- theta-Al₁₃Fe₄ [C2/m]: r2SCAN0 atomic volume 14.9 Å3/atom